DFT results

Formula & Space group & Case & Theory & Calculated band gap [eV] & lab value \\
\hline
SiO2 & P6322 & at 8 GPa & PBE & 5.68 & SiO2 (quartz, P3121) at ambient pressure: band gap = 9.0 eV (approximate) \\
O7Pb3Ru2 & I4/mmm, tetragonal & - & LAK & 0.00 & - \\